Mo4S4Se3Te (P1), I substituting for S (site 1 of 4), 1 in 8 by MACE-MPA-0+D3(BJ) (machine-learned potential) => substitution energy 1.15 eV
Ga6As5Sb (Pm), Al substituting for Ga (site 2 of 6), 1 in 24 by DFT (PBEsol) => substitution energy -0.21 eV
tetragonal PbSe₂ (I4/mcm, #140), Mg-on-Pb substitution, 1 in 8 by SCAN+rVV10 (remark: doubtful: it includes the strain energy of another functional's geometry) => substitution energy -1.05 eV
AuAg2GeSe4 (I-4), Cd substituting for Ag (site 2 of 2), 1 in 8 by AM05 (remark: doubtful: it includes the strain energy of another functional's geometry) => substitution energy -1.06 eV
FeSi-type RuSi, Rh-on-Ru substitution, 1 in 16 by HSE06 hybrid DFT (remark: doubtful: it includes the strain energy of another functional's geometry) => substitution energy 0.06 eV
chalcopyrite MgGeAs₂, Co-on-Ge substitution, 1 in 10 by r²SCAN+rVV10 => substitution energy 1.75 eV
Zr3O (P6322), Sc substituting for Zr, 1 in 18 by HSE06 hybrid DFT => substitution energy -0.16 eV
orthorhombic MgCdZn₂O₄ (Cmmm, #65), F-on-O substitution (next to 2 Cd, 2 Mg and 2 Zn), 1 in 16 by AM05 (remark: doubtful: it includes the strain energy of another functional's geometry) => substitution energy -0.14 eV